According to HISS+SOC, the (100) face of O6ScTaZr in P42nm, no. 102 (9.6 Å thin film) (remark: doubtful: it includes the strain energy of another functional's geometry) has a surface energy γ of 1.33 J m⁻².

At the rVV10 level, the (110) face of Co2NbSb2Sc in Pmn21, no. 31 (11.3 Å thin film) (remark: doubtful: it includes the strain energy of another functional's geometry) shows a surface energy γ of 2.00 J m⁻².

At the DFT (PBEsol) level, the (101) surface of Nb2Pd in I4/mcm (7.9 Å film) shows a surface energy γ of 2.37 J m⁻².

When Y2O3 (cubic, Ia-3) is measured, the mean surface energy is 1.66 J/m² (surface enthalpy). According to DFT (PBEsol), the (001) face of Gd2S3-type yttrium oxide (19.2 Å thin film) has a surface energy γ of 1.94 J m⁻².

At the DFT-LDA level, the (100) face of Bi2OSc4 in I4/mmm, no. 139 (6.4 Å thin film) (remark: doubtful: it includes the strain energy of another functional's geometry) shows a surface energy γ of 1.21 J m⁻².

According to DFT (PBEsol), the (001) surface of BaCu2HfSe4 in I222 (4.2 Å film) has a surface energy γ of 0.24 J m⁻².

At the DFT (PBEsol) level, the (001) surface of HfPd8Al2 in Immm (12.2 Å film) shows a surface energy γ of 1.77 J m⁻².

At the DFT-LDA level, the (11-20) face of BiCsGaH in P3m1, no. 156 (11.3 Å thin film) (remark: doubtful: it includes the strain energy of another functional's geometry) shows a surface energy γ of 0.43 J m⁻².